CuAu-I ordered In0.5Ga0.5As, H in an interstitial position, In and Ga in alternate (001) planes (the real alloy is mostly random), charge +1 by DFT (r2SCAN) → Bader partial charge q on one arsenic atom lying 3.5 Å from the defect center -0.69 e, 2-atom average of the As net atomic charge (Bader) at 4.1 Å from the defect center -0.69 e, 2-atom average of the In net atomic charge (Bader) at 4.2 Å from the defect center 0.71 e, 2-atom average of the As net atomic charge (Bader) at 4.3 Å from the defect center -0.69 e, Bader partial charge q on one gallium atom lying 4.4 Å from the defect center 0.69 e
zinc-blende GaAs in F-43m, Sb on Ga's site, charge +2 by DFT (r2SCAN) → 4-atom average of the As net atomic charge (Bader) at 2.6 Å from the defect center -0.54 e, 12-atom average of the Ga net atomic charge (Bader) at 4.1 Å from the defect center 0.66 e